With EAM (force field), we obtain for Mo4TaW [Cmmm] a wavenumber of the lowest-lying optical phonon at the Brillouin zone centre (negative if imaginary) of 133.3 cm-1.

Calculations on Ba3P4Zn2 [C2/m] with HSE yield a wavenumber of the lowest-lying optical phonon at the Brillouin zone centre (negative if imaginary) of 47.36 cm-1.

Calculations on BN (boron nitride) [P-6m2] (+1% axial strain in the [0001] direction) with GFN1-xTB (tight binding) yield a wavenumber of the lowest-lying optical phonon at the Brillouin zone centre (negative if imaginary) of 11.58 cm-1.

With GGA-PBEsol, we obtain for Al4Cu3Rh [Cmmm] a wavenumber of the lowest-lying optical phonon at the Brillouin zone centre (negative if imaginary) of 68.92 cm-1, a total EPC strength λ of 0.289 and a 300 K electron mean free path of 16.39 nm.